With DFT (r2SCAN), we obtain for Se substituting for I in SrH4O2I2 in C2/m (1 in 6) a net μ_spin per cell of 1 Bohr magnetons and a largest local spin magnetic moment μ_spin of 0.608 Bohr magnetons.
Calculations on Sb_Ga⁰ (site 2 of 3) in In₂Ga₃AsSb₄ in Cm (simulation box of 30 atoms) with DFT (LDA) (remark: doubtful) yield a net μ_spin per cell of 0.233 Bohr magnetons and a largest local spin magnetic moment μ_spin of 0.019 Bohr magnetons.